Simulation summary

Q: What does PBEsol on HSE06 geometries give for an Al monovacancy in θ-Al₂O₃ (charge +1, spin 1, on the Al site with 4 O at a mean 1.77 Å, about C1 symmetry, nucleus: Al with 6 O at 1.84 to 2.00 Å, 1.89 Å from the atom with the most spin, mean of 2 alike) (remark: the state is in doubt; the isotropic part lacks core polarization)?
A: The isotropic ²⁷Al HFCC is -11.7 MHz and the ²⁷Al dipolar hyperfine coupling b (A∥ = a_iso + 2b) is 0.49 MHz.